Calculated properties

| compound | space group | functional | cell volume per atom [Å^3/atom] |
|---|---|---|---|
| strontium aluminum germanide (Sr<sub>2</sub>Al<sub>3</sub>Ge) | R-3m | LDA | 21.6 |